crystal; symmetry; case; method; remark; result
Sc8Zr2LiZn; I4/mmm; -; PBEsol; -; "density of states within about 0.4 eV of the Fermi level 1.383 states/eV per atom; shear modulus (Hill average) 35.79 GPa; Young's modulus (Hill average) 90.21 GPa; elastic constant C11 97.41 GPa; elastic constant C12 42.32 GPa; elastic constant C13 48.56 GPa"
LuGeS; P4/nmm; -; vdW-DF-cx; -; density of states within about 0.4 eV of the Fermi level 0.315 states/eV per atom
FeRu3Si4; Im-3m; -; WC; doubtful: the average over energy may be far from the value at the Fermi level itself, and can even change the other way; density of states within about 0.4 eV of the Fermi level 0.236 states/eV per atom
NbReMo2Se8; Pmm2; +3% (010) biaxial strain, out-of-plane dimension fixed; r2SCAN; -; density of states within about 0.4 eV of the Fermi level 0.399 states/eV per atom